Calculated properties

| Compound | Symmetry | Functional | Remark | ΔH_mix relative to HfTiS4 (C2/c) and HfTiSe4 (C2/c) [meV atom⁻¹] |
|---|---|---|---|---|
| Hf2Ti2Se5S3 | P1 | SevenNet-l3i5 (machine-learned potential) | doubtful: it includes the strain energy of another functional's geometry | 3.880 |